DFT results

Crystal, Symmetry, System, Functional, Real part of the refractive index at 589 nm (provided the direct gap exceeds the photon energy), Double refraction at 589 nm (if that is longer than the direct-gap wavelength)
strontium gallium oxide (Sr₃Ga₄O₉), P-1, "gap: HSE06, wavelength: 589, thickness: 500", "r2SCAN with independent particles and HSE06's gap, at 589 nm", 1.753, 0.016
BaSi₆ON₈, Imm2, "gap: HSE06, wavelength: 589, thickness: 500", "r2SCAN with independent particles and HSE06's gap, at 589 nm", 1.98, 0.011